Simulation summary

SnPI (Cm, No. 8), +3.38% shear deformation between [010] and [001] by DFT-PBEsol → mean nearest-neighbor separation 2.693 angstrom, d_min(Sn–first shell) 2.524 angstrom, maximum first-shell Sn–neighbour separation r_max 2.621 angstrom
In8SeSTe6 (Cmm2, No. 35), uniaxial strain ε = +2% along [001] by DFT-PBE → energy difference ΔE with respect to the unstrained lattice 1.037 meV per atom, longitudinal stress in uniaxial tension (+) or compression (−) 0.518 GPa
Zr2BiNaO6 (P4mm, No. 99) by DFT-PBE → calculated density 5.756 g cm⁻³, mean nearest-neighbor separation 2.115 angstrom, a 5.857 angstrom, c 4.293 angstrom, average first-shell bond length around the Zr site 1.953 angstrom
Fe2CoNi (P4/mmm), -1.5% uniaxial strain along [100] by rev-vdW-DF2 → density of states at the Fermi level 1.215 states/eV per atom, mean Fermi speed 2.819 10⁵ m/s, spin polarization near the Fermi level -25.54 %, largest local magnetic moment (spin contribution) 2.416 μ_B
Al2YScO6 (I-42m, No. 121) by PBEsol+U → conduction-band effective mass 1.02 m₀
Ta7ZrSi8 (Amm2, No. 38) by PET-OMat-S (machine-learned potential) → lowest q = 0 optical phonon frequency ν_opt (minus sign if imaginary) 48.15 cm-1
Li2GeTeO6 (R3, No. 146) by DFT-PBE → conduction-band effective mass 0.55 m₀
perovskite AlTi3N, at p = 1.5 GPa by DFT-PBEsol → a 4.076 angstrom, calculated density 4.527 g cm⁻³, mean nearest-neighbor separation 2.207 angstrom [experimental value: AlTi3N (cubic antiperovskite, Pm-3m) at ambient pressure: a = 4.11 Å]
NbCu3Se3S (R3m, No. 160), (11-20) biaxial strain, ε = -1% by PET-MAD-S 1.6 (machine-learned potential) → energy difference ΔE with respect to the unstrained lattice 1.118 meV per atom, direction-averaged in-plane stress σ_ip (positive for tension) -0.791 GPa
MoTiSnTe6 (Cm, No. 8), (001) biaxial strain, ε = +0.5% by rev-vdW-DF2 → density of states within about 0.2 eV of the Fermi energy 0.520 states/eV per atom, energy difference ΔE with respect to the unstrained lattice 0.305 meV per atom, direction-averaged in-plane stress σ_ip (positive for tension) 0.415 GPa
NiCoSi4 (R-3m, No. 166) by GFN1-xTB (tight binding) → volume 14.2 Å^3/atom
PtSnS2Te2 (Cm, No. 8) by PET-MAD-S 1.6 (machine-learned potential) (remark: without LO-TO splitting) → top zone-centre optical mode 307 cm-1